Computed values

DFT-HSE06 gives V_O + N near the interface of a-HfO2 on a-SiO2 (2.7 Å from interface 1 on the amorphous HfO2 side) (remark: one site in one model; includes a wider rearrangement of the stack; a lower structure may be missing; the defect moves or rebonds away from this site; not checked against measurements) a binding energy (positive if bound) relative to a free N atom (charge +2 before and after) of 1.39 eV. DFT-r2SCAN predicts that V_O + N near the interface of a-HfO2 on a-InGa3Zn2O8 (2.0 Å from interface 1 on the amorphous HfO2 side) (remark: one site in one model; includes a wider rearrangement of the stack; a lower state of another sort isn't counted; a lower structure may be missing; not checked against measurements) has a binding energy (positive if bound) relative to a free N atom (charge +2 before and after) of 1.35 eV. DFT-r2SCAN gives V_O + N near the interface of a-HfO2 on a-In3GaZn2O8 (0.5 Å from interface 1 on the amorphous In3GaZn2O8 side) (remark: one site in one model; a lower structure may be missing; the passivant doesn't stay bonded at the defect; includes a wider rearrangement of the stack; not checked against measurements) a binding energy (positive if bound) relative to a free N atom (Fermi level at the VBM of amorphous In3GaZn2O8) of 5.22 eV. DFT-HSE06 gives V_O + N near the interface of a-SiO2 on a-InGaZnO4 (2.2 Å from interface 2 on the amorphous InGaZnO4 side) (remark: one site in one model; the defect moves or rebonds away from this site; an unsure charge correction; a lower structure may be missing; includes a wider rearrangement of the stack; not checked against measurements) a binding energy (positive if bound) relative to a free N atom (charge +2 before and after) of 2.11 eV. DFT-r2SCAN predicts that an oxygen vacancy with N added, close to the interface between Al2O3 and As-terminated GaAs(001) (depth 1.8 Å into a-Al2O3 above interface 1, the upper GaAs(001) face with As termination) (remark: one site in one model; not checked against measurements) has a binding energy (positive if bound) relative to a free N atom (charge -1 before and after) of 9.51 eV, a binding energy (positive if bound) relative to a free N atom (Fermi level at the VBM of GaAs) of 8.27 eV, a binding energy (positive if bound) relative to a free N atom (Fermi level at mid-gap of GaAs) of 8.70 eV and a binding energy (positive if bound) relative to a free N atom (Fermi level at the CBM of GaAs) of 9.13 eV. DFT-r2SCAN predicts that V_O + N near the interface of a-La2O3 on a-SiO2 (0.5 Å from interface 1 on the amorphous La2O3 side) (remark: one site in one model; a nearby site is lower; a lower state of another sort isn't counted; a lower structure may be missing; includes a wider rearrangement of the stack; not checked against measurements) has a binding energy (positive if bound) relative to a free N atom (charge +2 before and after) of 5.48 eV and a binding energy (positive if bound) relative to a free N atom (Fermi level at the VBM of amorphous La2O3) of 5.48 eV. DFT-r2SCAN predicts that an O vacancy with added N near the interface of amorphous Al2O3 on amorphous InGaZnO4 (1.6 Å into the amorphous InGaZnO4 from interface 2) (remark: one site in one model; includes a wider rearrangement of the stack; a lower structure may be missing; an unsure charge correction; not checked against measurements) has a binding energy (positive if bound) relative to a free N atom (Fermi level at the VBM of amorphous InGaZnO4) of 6.31 eV and a binding energy (positive if bound) relative to a free N atom (Fermi level at mid-gap of amorphous InGaZnO4) of 4.04 eV. HISS predicts that V_O + N near the interface of a-HfO2 on a-Al2O3 (0.1 Å from interface 1 on the amorphous Al2O3 side) (remark: one site in one model; the defect moves or rebonds away from this site; a lower structure may be missing; includes a wider rearrangement of the stack; not checked against measurements) has a binding energy (positive if bound) relative to a free N atom (charge +2 before and after) of 1.51 eV and a binding energy (positive if bound) relative to a free N atom (Fermi level at mid-gap of amorphous HfO2) of 2.10 eV. DFT-HSE06 gives the oxygen vacancy complexed with nitrogen in the vicinity of the interface of amorphous Al2O3 with bixbyite-type In2O3(001) (1.2 Å from interface 1 on the amorphous Al2O3 side) (remark: one site in one model; a lower structure may be missing; includes a wider rearrangement of the stack; not checked against measurements) a binding energy (positive if bound) relative to a free N atom (Fermi level at mid-gap of bixbyite In2O3) of 2.59 eV. HSE06+D3(BJ) predicts that an S vacancy with added N near the interface of amorphous HfO2 on monolayer WS2 (1.5 Å into the monolayer WS2 from interface 1) (remark: one site in one model; not checked against measurements) has a binding energy (positive if bound) relative to a free N atom (charge 0 before and after) of 6.27 eV, a binding energy (positive if bound) relative to a free N atom (charge -1 before and after) of 7.19 eV, a binding energy (positive if bound) relative to a free N atom (Fermi level at the VBM of monolayer WS2) of 6.31 eV, a binding energy (positive if bound) relative to a free N atom (Fermi level at mid-gap of monolayer WS2) of 6.69 eV and a binding energy (positive if bound) relative to a free N atom (Fermi level at the CBM of monolayer WS2) of 7.19 eV. HISS gives an O vacancy plus N close to the interface between HfO2 and the (0001) face of GaN (a-HfO2/GaN(0001) Ga-face, interface 1, 0.8 Å into the a-HfO2) (remark: one site in one model; includes a wider rearrangement of the stack; a lower structure may be missing; not checked against measurements) a binding energy (positive if bound) relative to a free N atom (charge +2 before and after) of 2.91 eV, a binding energy (positive if bound) relative to a free N atom (Fermi level at the VBM of GaN) of 3.87 eV and a binding energy (positive if bound) relative to a free N atom (Fermi level at mid-gap of GaN) of 4.79 eV.